DFT results

PET-OMAD-S (machine-learned potential) run on ordered Ga0.5In0.5S (space group R3m, No. 160) finished: formation energy = -0.42 eV/atom
DFT (PBEsol) run on RbSnInBr2Cl4 (space group C2) finished: formation energy = -1.28 eV/atom
r2SCAN+SOC run on ordered Mg1.5Zn0.5Au (space group Cmmm, No. 65) (remark: doubtful: it includes the strain energy of another functional's geometry) finished: formation energy = -0.45 eV/atom
DFT (PBEsol) run on In2Ga2NAs3 (space group Cm) finished: formation energy = -0.14 eV/atom